HSE06 hybrid DFT gives Cd incorporated on the Mn sublattice (Cd_{Mn}) in Co₄MnY (No. 216) (1/4 substitution) a density of states within about 0.4 eV of the Fermi energy of 0.367 states/eV per atom, a near-EF spin polarization of 0.66 %, a net spin magnetic moment per cell of 39.33 μB and a largest local magnetic moment (spin contribution) of 4.303 μB. DFT (PBEsol) predicts that a neutral Se vacancy (V_{Se}) (site 1 of 4) in a sheet of GeS₄Se₄Sn₃ (simulation box of 36 atoms) (remark: doubtful) has an E_vac − E_CBM of 5.17 eV. DFT (PBEsol) gives the (100) surface plane of AlCu₂InS₄ (No. 121) (film 5.4 angstroms in thickness) an E_vac − E_CBM of 3.83 eV. DFT (PBEsol) gives Au incorporated on the Ni sublattice (Au_{Ni}) in AlHfNiPd (No. 186) (1/8 substitution) a density of states within about 0.4 eV of the Fermi energy of 0.522 states/eV per atom. HSE06 hybrid DFT predicts that the (100) surface of NaLiTe (P4/nmm) (6.7 Å film) has an average nearest-neighbour interatomic distance of 2.787 Å, a vertical distance between the film's topmost and bottommost nuclei of 4.558 Å and a shortest interatomic distance of 2.609 Å. vdW-DF2 predicts that the (100) surface plane of MoNV (No. 129) (film 7.2 angstroms in thickness) has a work function φ of 4.42 eV. HSE06 hybrid DFT gives AuBa₂Cu (No. 38) (remark: doubtful: it includes the strain energy of another functional's geometry) a heat of formation of -0.36 eV per atom. SG4 gives Ag₃Au (No. 59) a density of states within about 0.4 eV of the Fermi energy of 0.282 states/eV per atom. DFT (PBEsol) predicts that a neutral Ca vacancy (Vac_{Ca}) in Ca₂Ir₃V (No. 194) (simulation box of 36 atoms) has a density of states within about 0.4 eV of the Fermi energy of 0.771 states/eV per atom. TASK gives a neutral interstitial Li atom (Liᵢ) in CrCsF₆Mn (No. 149) (simulation box of 27 atoms) a net spin magnetic moment per cell of 25 μB and a largest local magnetic moment (spin contribution) of 4.690 μB. r2SCAN meta-GGA gives a neutral Se vacancy (V_{Se}) in Hg₃Se₄Zn (No. 121) (32-atom supercell, elemental reference states) a defect formation energy of 1.68 eV. DFT (PBEsol) predicts that AgLa₂Sr (No. 99) (remark: without LO-TO splitting) has a highest phonon wavenumber at q = 0 (without LO–TO splitting) of 106 cm⁻¹.